DFT results

formula, space group, case, functional, result
AlNi5, "Cmmm, orthorhombic", -1.5% uniaxial strain along [001], EAM (force field), "energy relative to the unstrained cell 0.570 meV/atom; uniaxial stress, positive in tension -0.944 GPa"
Co3GeAl2, "P4/mmm, tetragonal", -, r²SCAN, density of states within about 0.2 eV of the Fermi level 0.340 states/eV per atom; spin polarisation near the Fermi level 50.17 %; largest spin moment on one atom 0.729 μB